Computed values

Compound & Symmetry & Method & Remark & m_e* [m0] \\
\hline
Mg6TeS4Se & Cm & AK13 & - & 0.40 \\
rhombohedral Bi1 Br6 Li2 Rb1 & R3̄ & AM05 & - & 0.82 \\
rhombohedral Al2 B1 In2 N5 & R3m & r²SCAN & - & 0.21 \\
monoclinic ordered BaAl₀.₅Ga₁.₅Se₄ & Pm & PBEsol & - & 0.39 \\
Cs2PbZn2Se3S & Cm & rev-vdW-DF2 & doubtful & 0.48 \\
Na3H2F & Immm & AK13 & - & 0.71 \\
KLiZnTe2 & P3m1 & LDA & - & 0.11 \\
tetragonal Ba1 Na2 S4 Si1 & I4̄2m & r²SCAN & - & 0.48 \\
Ag2ZnSnSe3S & Cm & HSE06 & - & 0.12 \\
tetragonal C5 Si4 Zr1 & I4̄ & r²SCAN & - & 0.93 \\
Mg2Cd3ZnTe6 & P-4m2 & optB88-vdW & - & 0.10 \\
BaAlSnH & P3m1 & r²SCAN & - & 0.35 \\